First-principles data

r²SCAN on r²SCAN+rVV10 geometries gives a surface Si atom (bonded to 3 Si; 1.1 Å below the adsorbate-free surface's top heavy atom) beside intact adsorbed acetic acid on clean Si(111) 2×2, adatom/rest-atom reconstructed (adsorbed at a surface density of 0.65 × 10¹⁴ per cm²) (remark: the real surface's full reconstruction is left out; at best metastable, as a reacted form is lower; a bond of the surface opens) a net Bader charge of the silicon atom in the ground state of 0.03 e and a Q_Bader of Si (final state, incl. core-hole charge) of -1.24 e.